First-principles data

[transition-state theory on rev-vdW-DF2//r²SCAN+rVV10] amorphous Si₃N₄ with 4.3×10¹⁴ cm⁻² NH₂ and 4.3×10¹⁴ cm⁻² NH, reaction N-H* + Ru(tmm)(CO)3 → N-Ru(CO)3(tmm·H)* (Ru(tmm)(CO)3 = tricarbonyl(trimethylenemethane)ruthenium) at a full inhibitor layer of dichlorodimethylsilane (bound by SiMe2Cl2 + H* → SiC2H6Cl* + HCl; 2.6 per nm²), less one molecule per cell,, 1.16 nm² cell, gas at 10 Pa (remark: not checked against measurements; from a constrained structure, not a true saddle; its edge-sharing tetrahedra may be unusually reactive; one patch of a glass that a learned potential made; the slab has a lower form; the true top may be higher; with estimated vibrations): Arrhenius activation energy of the reaction from the adsorbed state at 250 °C = 1.18 eV, common logarithm of the forward reaction rate coefficient (per second, from the adsorbed state) at 250 °C = 1.8, lg(k_rev/s⁻¹), T = 250 °C = 7.9, log10 of the site-normalised forward rate (s⁻¹) at 250 °C, reverse step neglected = -7.7
[transition-state theory on ωB97M-V//r²SCAN+rVV10] amorphous SiO₂ with 4.1 OH/nm², reaction O-H* + Ru(EtCp)(dmpd) → O-Ru(EtCp)* + Hdmpd (Ru(EtCp)(dmpd) = (2,4-dimethylpentadienyl)(ethylcyclopentadienyl)ruthenium) at a full inhibitor layer of bis(dimethylamino)dimethylsilane (bound by SiMe2(NMe2)2 + H* → SiC4H12N* + C2H7N; 2.1 per nm²), less one molecule per cell,, 1.45 nm² cell, gas at 10 Pa (remark: not checked against measurements; from a constrained structure, not a true saddle; one patch of a glass that a learned potential made; the reference layer relaxed to a lower form; the slab has a lower form; with estimated vibrations): Arrhenius activation energy of the reaction from the adsorbed state at 250 °C = 1.13 eV, common logarithm of the forward reaction rate coefficient (per second, from the adsorbed state) at 250 °C = 2.5, lg(k_rev/s⁻¹), T = 250 °C = 12.2, log10 of the fraction of impinging molecules that react at 250 °C = -8.1
[transition-state theory on r²SCAN+rVV10] amorphous Al2O3 with 7.2 OH per nm², reaction [C4H10O3P]* + Ru(tmm)(CO)3 → [C4H10O3P]Ru(tmm)(CO)2* + CO (Ru(tmm)(CO)3 = tricarbonyl(trimethylenemethane)ruthenium) at a full inhibitor layer of butylphosphonic acid (bound by BuPO3H2 + OH* → PC4H10O3* + H2O; 5.4 per nm²), less one molecule per cell,, 1.11 nm² cell, gas at 10 Pa (remark: not checked against measurements; one patch of a glass that a learned potential made; the reference layer relaxed to a lower form; the slab has a lower form; with estimated vibrations): Arrhenius activation energy of the reaction from the adsorbed state at 250 °C = 1.65 eV, base-10 logarithm of the Arrhenius A factor for reaction from the adsorbed precursor state in s⁻¹ at 250 °C = 12.0, common logarithm of the forward reaction rate coefficient (per second, from the adsorbed state) at 250 °C = -3.9, lg(k_rev/s⁻¹), T = 250 °C = 10.9, Arrhenius activation energy for desorption of the gaseous product at 250 °C = 0.32 eV, log10 of the prefactor of desorption of the gaseous product in s⁻¹ at 250 °C = 15.1
[transition-state theory on optB88-vdW//r²SCAN+rVV10] clean tungsten (110) surface, reaction Zr(NMe2)4 → C8H23N4Zr* + H* (by C-H scission; Zr(NMe2)4 = tetrakis(dimethylamido)zirconium) at a full inhibitor layer of bis(dimethylamino)dimethylsilane (bound by SiMe2(NMe2)2 → SiC4H12N* + C2H6N*; 1.3 per nm²), less one molecule per cell,, 1.48 nm² cell, gas at 10 Pa (remark: not checked against measurements; its electronic state is in doubt; with estimated vibrations): Arrhenius activation energy of the reaction from the adsorbed state at 250 °C = 0.42 eV, common logarithm of the forward reaction rate coefficient (per second, from the adsorbed state) at 250 °C = 9.1, lg(k_rev/s⁻¹), T = 250 °C = 4.8, log10 of the fraction of impinging molecules that react at 250 °C = 0.0
[transition-state theory on r²SCAN+rVV10] bare Ru(0001), reaction Hf(NMe2)4 → C8H23HfN4* + H* (by C-H scission; Hf(NMe2)4 = tetrakis(dimethylamido)hafnium) at a full inhibitor layer of diethyl sulfide (bound by Et2S → C2H5S* + C2H5*; 2.5 per nm²), less one molecule per cell,, 1.57 nm² cell, gas at 10 Pa (remark: not checked against measurements; the inhibitors move aside, over an unknown barrier; with estimated vibrations): Arrhenius activation energy of the reaction from the adsorbed state at 250 °C = 0.56 eV, base-10 logarithm of the Arrhenius A factor for reaction from the adsorbed precursor state in s⁻¹ at 250 °C = 8.6, common logarithm of the forward reaction rate coefficient (per second, from the adsorbed state) at 250 °C = 3.2, log10 of the fraction of impinging molecules that react at 250 °C = -4.8
[transition-state theory on r²SCAN+rVV10] clean TiN(100) surface, reaction Ru(dmbd)(CO)3 → Ru(dmbd)(CO)2* + CO* (Ru(dmbd)(CO)3 = tricarbonyl(2,3-dimethylbutadiene)ruthenium) at a full inhibitor layer of butanal (bound by butanal → C4H7O* + ½ H2; 5.6 per nm²), less one molecule per cell,, 1.78 nm² cell, gas at 10 Pa (remark: not checked against measurements; a higher saddle may lie on the way; a spectator ligand has slipped on or left its metal; from a constrained structure, not a true saddle; its electronic state is in doubt; with estimated vibrations): Arrhenius activation energy of the reaction from the adsorbed state at 250 °C = 1.96 eV, base-10 logarithm of the Arrhenius A factor for reaction from the adsorbed precursor state in s⁻¹ at 250 °C = 11.8, common logarithm of the forward reaction rate coefficient (per second, from the adsorbed state) at 250 °C = -7.1, log10 of the site-normalised forward rate (s⁻¹) at 250 °C, reverse step neglected = -16.4
[transition-state theory on rev-vdW-DF2//r²SCAN+rVV10] bare Mo(110), reaction Hf(NMe2)4 → C8H23HfN4* + H* (by C-H scission; Hf(NMe2)4 = tetrakis(dimethylamido)hafnium) at a full inhibitor layer of pyridine (bound by pyridine → C5H4N* + ½ H2; 4.6 per nm²), less one molecule per cell,, 1.54 nm² cell, gas at 10 Pa (remark: not checked against measurements; with estimated vibrations): Arrhenius activation energy of the reaction from the adsorbed state at 250 °C = 0.74 eV, common logarithm of the forward reaction rate coefficient (per second, from the adsorbed state) at 250 °C = 2.0, lg(k_rev/s⁻¹), T = 250 °C = 7.2, log10 of the fraction of impinging molecules that react at 250 °C = -13.0